Simulation summary

Within r²SCAN+rVV10 shifted to the HSE06 gap, ordered NaAlTe1.5S0.5 [C2, #5] is found to have a refractive index along the a axis at 589 nm of 2.37, a b-axis refractive index at 589 nm of 2.48 and a refractive index n for 589 nm light polarised normal to (001) of 2.51. Within r²SCAN, HfRhP [P21/m] is found to have an electron occupation of the 5d subshell per hafnium atom of 3.1, a mean energy of the filled hafnium 5d states measured from the Fermi level of -3.58 eV, an electron occupation of the 4d subshell per rhodium atom of 8.2, a mean energy of the filled rhodium 4d states measured from the Fermi level of -3.48 eV, an electron occupation of the 3p subshell per phosphorus atom of 3.6 and a mean energy of the filled phosphorus 3p states measured from the Fermi level of -5.39 eV. Within r²SCAN, MgNi2Ge [P6_3/mmc, #194] is found to have an ε2^inter(0.5 eV) of 40, an ε2^inter(0.75 eV) of 20, an ε2^inter(1 eV) of 11, an ε2^inter(1.25 eV) of 13, an ε2^inter(1.5 eV) of 14 and an ε2^inter(2 eV) of 15. Within r²SCAN+rVV10, phosphorus pentasulfide (P2S5) [C2/c, #15] is found to have a Bader volume averaged over P sites of 10.5 Å^3 and a Bader volume averaged over S sites of 27.9 Å^3. Within r²SCAN, KPdCmO3 [C2/m, #12] is found to have a NN Pd–O separation of 1.99 Å, a nearest-neighbour distance d(Cm–O) of 2.32 Å and a NN K–O separation of 2.65 Å. Y3Mg3CuGaAl [P-6, #174] was studied in r²SCAN, where its NN Mg–Cu separation equals 2.79 Å, its NN Mg–Ga separation equals 2.85 Å, its NN Mg–Al separation equals 2.87 Å and its NN Y–Cu separation equals 3.04 Å. Within r²SCAN, FrRbHgF4 [I4mm] is found to have a DOS effective mass md* of the conduction band of 0.57 mₑ, a conduction band effective density of states Nc at 300 K of 1.1e+19 per cm³, an energy separation to the next conduction band of 3.57 eV, an effective mass of a hole (m*h) of 1.3 mₑ, a valence band DOS mass of 3.1 mₑ and a valence band effective density of states Nv at 300 K of 1.4e+20 per cm³. Within r²SCAN + SOC, YSc2Fe [P4/mmm, #123] is found to have a spin magnetization of 0.09 T.